[HSE06] monoclinic Ba2CaH6O16P4 (space group P2_1/c): calculated band gap = 7.4 eV
[r2SCAN] trigonal CaPt2SrZn2 (space group P-3m1): energy of formation = -0.8 eV/atom
[r2SCAN] orthorhombic AsCaLi (space group Pnma): elastic constant (C44) = 48.7 GPa, elastic constant (C55) = 34.1 GPa, elastic constant (C66) = 44.0 GPa
[r2SCAN] monoclinic GeO8P2Pb (space group C2/c): volume = 13 Å³/atom
[r2SCAN+U+rVV10] monoclinic Cl7Tl4V (space group C2/m): electron density of states mass = 12 m_e, effective density of conduction states at 300 K = 1.1e+21 per cm³, distance to the next conduction band of its spin = 1.13 eV, hole mass = 1.6 m_e, hole density of states mass = 2.4 m_e, effective density of valence states at 300 K = 9.5e+19 per cm³
[r2SCAN] CuZnGa4 (space group I4/mcm): mean Bader charge (Cu) = -0.41 e, mean Bader charge (Zn) = 0.09 e, mean Bader charge (Ga) = 0.08 e
[r2SCAN+rVV10] RbTlZn2Cl6 (space group C2/c): field gradient Vzz (Zn) = -5.26 ×10²¹ V/m², field gradient's asymmetry (Zn) = 0.40, quadrupole coupling size (Zn) = 15.5 MHz, highest NQR line (Zn) = 4.52 MHz
[r2SCAN] CsCl-type TlYb: colour CIELAB (L*) = 82, colour CIELAB (a*) = 3, colour CIELAB (b*) = -3, colour CIELAB (C*) = 4